Simulation summary

hybrid DFT (HSE06) gives GaBPAs (R3m) a calculated bandgap energy of 1.39 eV. hybrid DFT (HSE06) predicts that Sn4SiCGe4 (P1) (at 3 GPa) has a calculated bandgap energy of 0.75 eV. HSE06+D3(BJ) gives HgI₂ (mercury diiodide) (R3̄m) a calculated bandgap energy of 1.95 eV. Measurements on HgI2 (alpha, tetragonal) find a band gap of 2.13 eV. TASK predicts that LiHfRhPb intermetallic (F4̄3m) has a calculated bandgap energy of 1.49 eV.